DFT results

| Compound | Space group | System | Theory | Remark | Result |
|---|---|---|---|---|---|
| CrCo2 | Cm | - | MEAM (force field) | - | volume 11.2 Å³/atom |
| Ti6TlInN2 | P4/mmm | - | LDA | doubtful: the average over energy may be far from the value at the Fermi level itself, and can even change the other way | density of states within about 0.2 eV of the Fermi level 1.042 states/eV per atom |
| Mn2Cl2BrI | R3m | +1% uniaxial strain along [0001], other dimensions held | GW (G0W0@r2SCAN) | - | computed band gap 3.93 eV |
| Zr2CoPtCu2Ga2 | P-4m2 | - | MACE-MPA-0 (machine-learned potential) | doubtful: it relaxed to a cell whose proportions differ from the given one's by over 8% | elastic constant C44 52.69 GPa; Poisson's ratio (Hill average) 0.419; longitudinal speed of sound in a polycrystal 4.448 km/s; transverse speed of sound in a polycrystal 1.656 km/s; elastic Debye temperature 225.6 K |
| BeZn3S4 | P-43m | - | HSEsol | - | computed smallest direct gap 3.976 eV; hole mass (harmonic mean over directions) 0.454 m_e |
| Ba2PdSe | R-3m | - | HSE06 | - | computed smallest direct gap 1.152 eV; shear modulus (Hill average) 17.61 GPa; Young's modulus (Hill average) 45.34 GPa; elastic constant C11 57.20 GPa; elastic constant C12 21.97 GPa; elastic constant C13 26.17 GPa |
| HfRh4In2Si | P4/mmm | +2% biaxial strain in the (001) plane | r2SCAN | - | strain normal to the (001) plane -2.679 % |
| Rb2MoOCl5 | I4mm | +2% biaxial strain in the (110) plane | PBEsol | doubtful | mean electron effective mass 1.69 m_e |